Crystal  Space group  System  Method  Result  experimental value
Li5Ru2Al4  R-3m  -  r2SCAN meta-GGA  density 3.61 g/cm³; energy above competing phases 82 meV/atom; cohesive energy 3.51 eV/atom; states at Fermi level 0.43 per eV per atom  -
SnSbSeF3  P1  -  r2SCAN meta-GGA  density 4.80 g/cm³; cohesive energy 3.58 eV/atom  -
α-TiNI  Pmmn  -  optB86b-vdW  density 5.02 g/cm³; energy above competing phases 26 meV/atom; states at Fermi level 0.02 per eV per atom  -
Co2AlB2  Cmmm  no spin  r2SCAN meta-GGA  density 6.26 g/cm³; cohesive energy 5.34 eV/atom; states at Fermi level 0.642 per eV per atom  -
BaNb2O6  P4  -  r2SCAN meta-GGA  density 5.47 g/cm³; energy above competing phases 21 meV/atom; cohesive energy 6.65 eV/atom  BaNb2O6 (phase not stated): density 5.44 g/cm³
NaGe2N3  Cmc21  -  r2SCAN+rVV10  density 4.81 g/cm³; energy above competing phases -126 meV/atom; cohesive energy 4.34 eV/atom  -
PTeBr9  Ima2  -  r2SCAN+D4  density 3.89 g/cm³; energy above competing phases -4 meV/atom  -
cesium azide (CsN3)  C2/m  -  r2SCAN meta-GGA  density 3.43 g/cm³; cohesive energy 3.93 eV/atom  CsN3 (I4/mcm): density 3.5 g/cm³ (approximate)
K2Au  Fm-3m  -  r2SCAN meta-GGA  density 3.65 g/cm³; cohesive energy 1.89 eV/atom; states at Fermi level 0.60 per eV per atom  -
Li2Si6O13  P-1  -  r2SCAN+rVV10  density 2.30 g/cm³; cohesive energy 6.23 eV/atom  -
potassium borohydride (KBH4)  P3m1  -  r2SCAN meta-GGA  density 1.26 g/cm³; energy above competing phases 27 meV/atom; cohesive energy 3.16 eV/atom  KBH4 (Fm-3m): density 1.17 g/cm³
Na2PdS2  Cmc21  -  r2SCAN meta-GGA  density 3.61 g/cm³; cohesive energy 3.43 eV/atom  -
TiVH3  Cmmm  without spin polarization  r2SCAN meta-GGA  density 4.48 g/cm³; cohesive energy 3.60 eV/atom; states at Fermi level 0.318 per eV per atom  -
AgGaSiTe4  I-4  -  r2SCAN+rVV10  density 5.61 g/cm³; cohesive energy 3.18 eV/atom  -
NaLi3Pb2  Pnma  -  r2SCAN meta-GGA  density 5.50 g/cm³; energy above competing phases 17 meV/atom; cohesive energy 2.25 eV/atom; states at Fermi level 0.21 per eV per atom  -
LiHfF5  C2/c  -  r2SCAN meta-GGA  density 5.24 g/cm³; cohesive energy 5.58 eV/atom  -
YNi2  I4/mmm  -  r2SCAN meta-GGA  density 6.91 g/cm³; energy above competing phases 59 meV/atom; cohesive energy 4.79 eV/atom; states at Fermi level 0.46 per eV per atom  -
ScSiTe3  R-3  -  r2SCAN+rVV10  density 4.96 g/cm³; energy above competing phases -47 meV/atom; cohesive energy 4.11 eV/atom  -
LiZnSb  F-43m  -  r2SCAN meta-GGA  density 5.28 g/cm³; energy above competing phases -48 meV/atom; cohesive energy 2.32 eV/atom  LiZnSb (GaGeLi type, P63mc): density 5.222 g/cm³
YBiTa2O8  P2  -  r2SCAN+rVV10  density 8.62 g/cm³; energy above competing phases 17 meV/atom; cohesive energy 6.89 eV/atom  -
Ca(OH)I  C2/m  -  r2SCAN+rVV10  density 3.71 g/cm³; energy above competing phases -57 meV/atom; cohesive energy 4.25 eV/atom  -
RbTaB6O12  R-3c  -  r2SCAN+rVV10  density 3.82 g/cm³; energy above competing phases 33 meV/atom; cohesive energy 6.76 eV/atom  -
V3Tc2  P4/mmm  -  r2SCAN meta-GGA  density 8.58 g/cm³; energy above competing phases 29 meV/atom; cohesive energy 5.70 eV/atom; states at Fermi level 0.45 per eV per atom  -
Sc2GaO3(BO3)  C2/m  -  DFT (PBEsol)  density 3.98 g/cm³  -
C14 zirconium dialuminide  -  -  r2SCAN meta-GGA  density 4.57 g/cm³; energy above competing phases -55 meV/atom; cohesive energy 4.90 eV/atom; states at Fermi level 0.30 per eV per atom  density 4.56 g/cm³ (C14, MgZn2 type Laves phase, calculated from X-ray cell)
TiGe2O6  P-31m  -  r2SCAN+rVV10  density 5.61 g/cm³; cohesive energy 5.68 eV/atom  -
ScCo2Be3  P6/mmm  -  r2SCAN meta-GGA  density 4.75 g/cm³; energy above competing phases 40 meV/atom; cohesive energy 4.36 eV/atom; states at Fermi level 0.59 per eV per atom  -
(HCl)(HI)2  Cmc21  -  r2SCAN+rVV10  density 3.20 g/cm³; cohesive energy 2.07 eV/atom  -
InPb2Sn2  I4/mmm  -  r2SCAN+rVV10  density 9.03 g/cm³; cohesive energy 3.07 eV/atom; states at Fermi level 0.486 per eV per atom  -
yttrium nitride (YN)  P63/mmc  without spin polarization  r2SCAN meta-GGA  density 4.98 g/cm³; cohesive energy 6.31 eV/atom  YN (Fm-3m): cohesive energy 1197 kJ/mol (heats of formation); YN (cubic, Fm-3m): density 5.9 g/cm³ (theoretical (fully dense) density)
Zn2AlPS2  R3m  -  DFT (PBE)  density 3.43 g/cm³; energy above competing phases 3 meV/atom; cohesive energy 3.30 eV/atom  -
KInTe2  I4/mcm  -  r2SCAN+rVV10  density 5.01 g/cm³; energy above competing phases -98 meV/atom; cohesive energy 3.03 eV/atom  -